Computed values

Task: estimate the ωB97M-V//ωB97X-D3(BJ) result for IrCl3⁻ formation by gas-phase elimination of atomic O from IrOCl3⁻ (remark: not checked against measurements; unsure, as CCSD(T) disagrees; a ground state's spin is unsure).
Answer: dissociation energy (T = 0 K) 3.97 eV

Task: estimate the ωB97M-V//ωB97X-D3(BJ) result for gaseous Fe(dmbd) (name: (2,3-dimethylbutadiene)iron) (remark: a ground state's spin is unsure; the ion may have a lower form).
Answer: Fe 4s character of the excess-electron orbital in the relaxed anion 36 %, C 2p character of the excess-electron orbital in the relaxed anion 32 %, C 2s character of the excess-electron orbital in the relaxed anion 4 %, weight of the relaxed anion's excess-electron orbital outside the span of the occupied free-atom shells 23 % and √⟨r²⟩ of the excess-electron orbital at the anion's equilibrium structure 2.6 Å

Task: estimate the r2SCAN meta-GGA result for a Ga atom (bonded to 4 O; 2.05 Å from the defect) at an O vacancy (charge 0; the missing O was bonded to 2 Ga and 1 Zn; nearest metals Ga at 2.1 Å, Ga at 2.4 Å, Zn at 2.6 Å, In at 3.6 Å and In at 3.6 Å) in low-density non-crystalline InGaZnO4 (mass density 4.75 g/cm³) (remark: not checked against measurements; a learned potential made the glass; with the core hole its sign may differ).
Answer: initial-state gallium 1s core-electron binding energy minus its mean value in the film without defects 0.52 eV and initial-state ΔBE(Ga 1s) vs. the same atom without the defect 0.06 eV

Task: estimate the transition-state theory on HSE06-D3(BJ)//r2SCAN+rVV10 result for the reaction O-[C3H9Si]* + Hf(NMe2)4 → O-Hf(NMe2)3* + [C3H9Si]NMe2 (Hf(NMe2)4 = tetrakis(dimethylamido)hafnium) at a full inhibitor layer of hexamethyldisilazane (bound by SiMe3(NHSiMe3) + H* → SiC3H9* + SiC3H11N; 2.5 per nm²), less one molecule per cell, on non-crystalline HfO2 with 6.7 surface OH groups per square nanometer (1.19 nm² cell, gas at 10 Pa) (remark: not checked against measurements; from a constrained structure, not a true saddle; one patch of a glass that a learned potential made; other bonds change too; with estimated vibrations).
Answer: lg(r_net / s⁻¹) per site, competing pathways excluded, T = 150 °C -7.7, lg(r_net / s⁻¹) per site, competing pathways excluded, T = 250 °C -7.7 and lg(r_net / s⁻¹) per site, competing pathways excluded, T = 350 °C -7.7